DFT results

Compound  Space group  Case  Theory  Remark  Electronic density of states near the Fermi level (within about 0.4 eV) [states/eV per atom]
L12 VCo3  -  Au_V defect, site fraction 1/8  HSE03  -  0.483
HfPt6Ag  P4/mmm, no. 123  V_Pt⁰ defect (next to 4 Ag and 8 Pt), calculated in a cell of 32 atoms  optPBE-vdW  -  0.792
TiPtPd2  P4/mmm  -  HSE06  doubtful: the average over energy may be far from the value at the Fermi level itself, and can even change the other way  0.368
ordered Cd0.5Hg0.5S  P4/mmm, no. 123  -  mTASK  -  0.190